Computed values

an Ru adatom on substrate-free graphene with a 5/7-ring tilt grain boundary of misorientation 21.8° was studied in RPBE on r²SCAN+rVV10 geometries (remark: not checked against measurements), where its penetration barrier through the sheet from the most stable site equals 4.08 eV.
Within r²SCAN+rVV10, single Cd atom on free-standing monolayer 1H-MoTe$_2$ with a single Mo vacancy (remark: not checked against measurements; assumes that the spin changes freely) is found to have a penetration barrier through the sheet from the most stable site of 1.62 eV.